Q: What does PBEsol give for a (001)-oriented GaPdY surface (Pnma) (t_film = 15.0 Å)?
A: The density of states within about 0.2 eV of the Fermi level is 0.606 states/eV per atom.

Task: estimate the HSE12 result for the (010) surface of Pd3Te2 (Ibam) (16.4 Å film).
Answer: density of states within about 0.2 eV of the Fermi level 0.442 states/eV per atom

Q: What does optPBE-vdW give for a (110)-oriented Pd₄Sc₅Zn surface (P4/mmm) (t_film = 9.2 Å) (remark: doubtful)?
A: The density of states within about 0.2 eV of the Fermi level is 0.726 states/eV per atom.

Task: estimate the r2SCAN result for a (10-11) film of Ir3Sn4 (about 7 Å thick, with Pb for the outermost Sn) (remark: doubtful).
Answer: density of states within about 0.2 eV of the Fermi level 0.504 states/eV per atom

Q: What does PBEsol give for a (101̄0)-oriented GaIrZn surface (P6̄2m) (t_film = 8.2 Å)?
A: The density of states within about 0.2 eV of the Fermi level is 0.373 states/eV per atom.

Q: What does HISS give for a (101̄0)-oriented Ca₃Ga₃Ge₂Mn surface (P6̄2m) (t_film = 6.0 Å)?
A: The density of states within about 0.2 eV of the Fermi level is 0.483 states/eV per atom, the spin polarisation near the Fermi level is 17.09 % and the largest spin moment on one atom is 4.528 μB.

Task: estimate the r2SCAN result for a (010)-oriented Co₅Ir surface (Cm) (t_film = 5.1 Å).
Answer: density of states within about 0.2 eV of the Fermi level 0.841 states/eV per atom, spin polarisation near the Fermi level -68.19 % and largest spin moment on one atom 2.108 μB

Q: What does r2SCAN give for a (010)-oriented SSc₆Se₅ surface (C2/m) (t_film = 17.1 Å)?
A: The density of states within about 0.2 eV of the Fermi level is 0.274 states/eV per atom.